First-principles data

When a 3-atom Rh cluster on the bare RuAl(110) surface (lowest-energy non-flat-lying structure) is calculated with DFT-PBEsol (remark: the heaped form may be barely stable, or a saddle), the shortest Rh-Rh distance within the cluster is 2.37 Å, the shortest distance to a surface Al atom is 2.39 Å, the net Bader charge on the cluster is -0.92 e, the net Hirshfeld spin moment on the cluster is 0.9 μB and the adhesion energy against the free cluster frozen in this shape (positive if bound) is 8.08 eV.
When the reaction Ir(Me-amd)* + O* → Ir(CH3NC(CH3)NCH2)* + OH* on Ir(111) (Me-amd: N,N'-dimethylacetamidinate) is calculated with harmonic transition-state theory on optB88-vdW//rev-vdW-DF2 (remark: the same calculation in rev-vdW-DF2 missed its lab check on barriers), the log10 of the forward rate constant in s⁻¹ (200 °C, per site at unit coverages) is -0.2, the log10 of the forward rate constant in s⁻¹ (300 °C, per site at unit coverages) is 2.0, the log10 of the forward rate constant in s⁻¹ (400 °C, per site at unit coverages) is 3.6 and the log10 of the backward rate constant in s⁻¹ (300 °C, per site at unit coverages) is 4.4.